transition-state theory on r²SCAN+rVV10 (no better than guessing on published processes) gives the initial uptake of (1-ethyl-1,4-cyclohexadiene)(ethylbenzene)ruthenium after the inhibitor butanethiol (100 Pa; a full layer wherever it stays) on bare TiN(100) compared with a-Si3N4 terminated by 4.3 NH2 and 4.3 NH groups per nm² (precursor at 10 Pa) (remark: this method missed its lab check on sticking probabilities; first steps on ideal surfaces, not a film's selectivity; one patch of a glass that a learned potential made; the slab has a lower form; this approach missed its lab check on selectivity; uptake on Si3N4 is rough; uptake on TiN(100) may be too low) a log₁₀(r(TiN(100))/r(Si3N4)), T = 250 °C of -48.4 and a log₁₀(r(TiN(100))/r(Si3N4)), T = 350 °C of -41.1.